Computed values

According to SCAN, Al6 Co1 Pt1 Ru4 (P4/mmm) (-0.5% biaxial strain in the (001) plane) has a density of states within about 0.4 eV of the Fermi level of 0.542 states/eV per atom. According to r²SCAN, In5 Ni1 (I4/mcm) has a density of states within about 0.4 eV of the Fermi level of 0.325 states/eV per atom. At the r²SCAN level, C2 Ga1 W3 (P6_3/mmc) shows a density of states within about 0.4 eV of the Fermi level of 0.567 states/eV per atom. At the GGA-PBEsol level, In2AlSe4 (P-421m) shows a density of states within about 0.4 eV of the Fermi level of 0.282 states/eV per atom and an energy relative to the I-42m order of 34.21 meV/atom. According to r²SCAN, Mn3ZnC2 (P63/mmc) (spins alternating (11-20) planes) has a density of states within about 0.4 eV of the Fermi level of 0.395 states/eV per atom, a largest spin moment on one atom of 2.618 μB and an energy relative to the ferromagnetic start of 48.36 meV per Mn atom. According to vdW-DF-cx, Sn2 Ta1 (Fddd) has a density of states within about 0.4 eV of the Fermi level of 0.504 states/eV per atom. At the WC level, Cr1 Ru1 Sb2 (Pmc2_1) (spins up-down-up-down) shows a density of states within about 0.4 eV of the Fermi level of 0.742 states/eV per atom, a largest spin moment on one atom of 2.452 μB and an energy relative to the parallel start of 94.60 meV per Cr atom. At the GGA-PBEsol level, Ag2 Al2 Ni1 Rh1 Ti2 (Fmm2) shows a density of states within about 0.4 eV of the Fermi level of 0.653 states/eV per atom and an energy relative to the P-4m2 order of 55.78 meV/atom.